HSE predicts that substitutional Mn on the Cr site (MnCr) (site 1 of 4) in Cr3KS5 (space group C2/m) (1 in 12) (remark: not the ground state) has a calculated max. energy gap near EF of 1.132 eV, a calculated HOMO-LUMO gap of 1.132 eV, a net μ_spin per cell of 37 μB and a max. atomic spin moment ms of 4.023 μB.
HSE predicts that the (11-20) face of Al2PtSr (space group R-3m) (4.3 Å film) has a vacuum work function of 2.56 eV.